We ran optB86b-vdW on neutral interstitial H in Cu2ZnCa3O6 in P2/m (24-atom cell, from the pure elements) (remark: doubtful: it includes the strain energy of another functional's geometry) and found that its energy of formation is 0.07 eV. When a neutral Li vacancy in LiSr4Mg in I422 (24-atom cell, from the pure elements) is calculated with GGA-PBEsol, the energy of formation is 0.41 eV. We ran GGA-PBEsol on neutral interstitial F in SnGe3Se2Te2 in P1 (32-atom cell, from the pure elements) (remark: doubtful) and found that its energy of formation is -2.03 eV. When neutral Al on the In site (site 1 of 2) in AlGa2In2As5 in R3m (40-atom cell, from the pure elements) is calculated with PET-OMat-S (machine-learned potential), the energy of formation is -0.60 eV. When a neutral Pt monovacancy in Ga3PtY in I-4m2 (25-atom cell, from the pure elements) is calculated with GGA-PBEsol, the energy of formation is 1.92 eV. When a neutral W monovacancy in NbWSe3Te in P3m1 (24-atom cell, from the pure elements) is calculated with rev-vdW-DF2, the energy of formation is 2.90 eV. We ran GGA-PBE on a neutral P monovacancy (site 2 of 2) in Ti2P in P-62m (27-atom cell, P-rich) and found that its energy of formation is 3.75 eV. We ran GGA-PBE on a neutral Mo monovacancy in A15 AlMo3 (32-atom cell, Al-rich) and found that its energy of formation is 3.08 eV. When a neutral Ge monovacancy (site 3 of 5) in SnSi4Ge5 in Cm (30-atom cell, from the pure elements) is calculated with vdW-DF2 (remark: doubtful: it includes the strain energy of another functional's geometry), the energy of formation is -0.41 eV. We ran DFT-LDA on neutral In on the Ga site (next to 1 As and 3 P) in Ga3In2P3As2 in Cm (30-atom cell, from the pure elements) and found that its energy of formation is 0.34 eV. When neutral Nb on the Bi site in BiNbLi2O6 in R3 (40-atom cell, from the pure elements) is calculated with GGA-PBEsol, the energy of formation is -7.31 eV. We ran MACE-MPA-0 (machine-learned potential) on neutral Ge on the In site in PtIn6Ge2O9 in Fm-3m (36-atom cell, from the pure elements) and found that its energy of formation is 0.74 eV. We ran GGA-PBEsol on a neutral N interstitial in YScInN3 in P3m1 (24-atom cell, from the pure elements) and found that its energy of formation is 2.65 eV. We ran GGA-PBEsol on a neutral Si vacancy in Ni3Si in Pm-3m (32-atom cell, Si-rich) and found that its energy of formation is 4.08 eV. We ran r²SCAN on a neutral O monovacancy (site 1 of 6) in ZnSiO3 in Cm (40-atom cell, from the pure elements) (remark: doubtful: it relaxed to a cell whose proportions differ from the given one's by over 8%) and found that its energy of formation is 5.78 eV. When a neutral Si vacancy in Ge3Si3N8 in P31c (28-atom cell, from the pure elements) is calculated with DFT-LDA (remark: doubtful: it includes the strain energy of another functional's geometry), the energy of formation is 12.88 eV. When neutral Au on the Pt site in AuPt in R-3m (32-atom cell, Au-rich) is calculated with r²SCAN, the energy of formation is 0.07 eV. We ran GGA-PBE on neutral Al on the Ga site (6-fold site) in AlGaO3 in P1 (30-atom cell, from the pure elements) and found that its energy of formation is -3.01 eV. We ran PET-OMAD-S (machine-learned potential) on a neutral Mo vacancy (next to 3 S and 3 Te) in TiMo3S4Te4 in P3m1 (36-atom cell, from the pure elements) (remark: doubtful: it includes the strain energy of another functional's geometry) and found that its energy of formation is 3.55 eV. When a neutral Sn monovacancy in a sheet of Sn2ZrS6 (27-atom cell, from the pure elements) is calculated with PET-OMat-S (machine-learned potential), the energy of formation is 2.94 eV. We ran rev-vdW-DF2 on a neutral Pb vacancy (site 1 of 4) in SnPb4S3Te2 in Cm (30-atom cell, from the pure elements) and found that its energy of formation is 1.81 eV. We ran r²SCAN on a neutral Se-on-Hg antisite (site 2 of 3) in Hg3Zn2SeTe4 in Cm (30-atom cell, from the pure elements) and found that its energy of formation is 1.49 eV. When a neutral Mo vacancy (next to 8 Al and 2 Ni) in Mo2CuNiAl8 in P4/mmm (24-atom cell, from the pure elements) is calculated with DFT-LDA (remark: doubtful: it includes the strain energy of another functional's geometry), the energy of formation is 3.46 eV. We ran GGA-PBE on a neutral Cd monovacancy in defect chalcopyrite Ga2CdTe4 in I-4 (35-atom cell, from the pure elements) and found that its energy of formation is 2.26 eV.